RuSiO5 in P2 by r2SCAN+U -> theoretical lowest direct bandgap 0.87 eV
B2O3 (boric oxide) in #9 by HSE06 -> theoretical lowest direct bandgap 9.78 eV
LiVSiO4 in #63 by HSE06 -> theoretical lowest direct bandgap 3.40 eV
Al12W5O33 in #148 by HSE06 -> theoretical lowest direct bandgap 4.26 eV, theoretical energy gap including spin-orbit interaction 3.75 eV
Li6MgSe4 in P-42m by HSE06 -> theoretical lowest direct bandgap 3.81 eV, theoretical energy gap including spin-orbit interaction 3.71 eV
Mg3As2 (magnesium arsenide) in #137 by r2SCAN -> theoretical lowest direct bandgap 1.80 eV [lab value: Mg3As2 (cubic, Ia-3): band gap = 2.6 eV]
CuZnO2 in #58 by r2SCAN+U -> theoretical lowest direct bandgap 1.41 eV
chalcopyrite CuAlS2 in I-42d by HSE06 -> theoretical lowest direct bandgap 3.14 eV [lab value: band gap = 3.5 eV (chalcopyrite, 298 K)]